crystal & method & remark & migration barrier of the pair of substitutional Sn and a vacancy on Ir sites [eV] \\
\hline
Sn diffusion in Ir (bulk) & PBEsol & the same calculation in r2SCAN missed its lab check & 2.80 \\